With r2SCAN+rVV10//rev-vdW-DF2, we obtain for the reaction CH3OH* → CH3O* + H* on Ir(111) precovered with 1.9 (EtCp) per nm² (1.61 nm² cell) (remark: the same calculation in rev-vdW-DF2 missed its lab check on clean surfaces' barriers; any barrier to entering the layer is left out) an energy of the activated complex relative to the reactant in the gas phase of -0.08 eV.
With r2SCAN+rVV10//rev-vdW-DF2, we obtain for the reaction Rh(hfac)(CO)2* → Rh(hfac)(CO)* + CO* on Rh(111) precovered with 10.2 Si per nm² (1.57 nm² cell, hfac: hexafluoroacetylacetonate) (remark: the same calculation in rev-vdW-DF2 missed its lab check on clean surfaces' barriers; the barrier may be too high, as the path starts above the reactants' lowest state; the slab's lower magnetic state isn't used) an energy of the activated complex relative to the reactant in the gas phase of -2.41 eV.
Calculations on the reaction MoCp2Cl2* → MoCpCl2* + (Cp)* on Mo(110) precovered with 1.7 (Cp) per nm² (1.75 nm² cell) with r2SCAN+rVV10//rev-vdW-DF2 (remark: the same calculation in rev-vdW-DF2 missed its lab check on clean surfaces' barriers; the path may rise further; any barrier to entering the layer is left out; only an estimate, as no saddle converged) yield an energy of the activated complex relative to the reactant in the gas phase of -2.37 eV.
Calculations on the reaction RuCp2* → Ru(cyclo[CCHCHCHCH])(Cp)* + H* on Ru(10-15) precovered with 8.9 CO per nm² (1.69 nm² cell) with RPBE//rev-vdW-DF2 (remark: any barrier to entering the layer is left out) yield an energy of the activated complex relative to the reactant in the gas phase of 3.84 eV.